A neutral interstitial H atom (H_i) in ZnLi6O4 [P4_2/nmc] (44-atom simulation cell) was studied in PBE+D3(BJ), where its net spin moment of the cell equals 1 μB and its largest spin moment on one atom equals 0.158 μB.
Within HSE06, BST 50/50 [Fm-3m] (remark: doubtful: it includes the strain energy of another functional's geometry) is found to have an energy of mixing from SrTiO3 and BaTiO3 in the I4/mcm structure of 6.553 meV/atom.
A sheet of nickel dibromide [R-3m] (1L) was studied in rVV10, where its magnetic moment equals 0.67 μB/atom.
A sheet of NbO2 [P63/mmc] (3 layers) was studied in LDA, where its cleavage energy equals 0.12 J/m2.
Within rigid-ion Morse (force field), SnGeO4 [I4_1md] is found to have an energy of mixing from SnO2 and GeO2 in the P42/mnm structure of 44.59 meV/atom.
Within r²SCAN+D3(BJ)-ATM, a neutral Cd vacancy (site 6 of 6) in Cd6TeS3Se2 [Cm] (36-atom cell, from the pure elements) (remark: doubtful: it includes the strain energy of another functional's geometry) is found to have a formation energy of 3.99 eV.
VTiO4 [Pmn2_1] was studied in r2SCAN, where its density of states within about 0.4 eV of the Fermi level equals 0.282 states/eV per atom, its spin polarisation near the Fermi level equals 99.88 % and its largest spin moment on one atom equals 0.861 μB.
Within rSCAN, substitutional Cd on the Ga site (Cd_Ga) (site 2 of 3) in Ga3AsP2 [P2_1] (1 of 12 replaced) (remark: doubtful: it includes the strain energy of another functional's geometry) is found to have a substitution energy of 1.47 eV.
Within rSCAN, an Al2NP(11-20) slab [P3m1] (film 8.6 angstroms in thickness) is found to have an electron affinity of 3.76 eV.
Within PBEsol, a titanium monosilicide(100) slab [Cmmm] (film 7.2 angstroms in thickness) is found to have a work function of 3.96 eV.
In2AuAgN2I2 [C2] was studied in PBE+D3(BJ), where its energy of mixing from AgInNI and AuInNI in the I212121 structure equals -8.624 meV/atom.
Within LDA, a sheet of tungsten(IV) telluride is found to have a calculated band gap of 0.00 eV.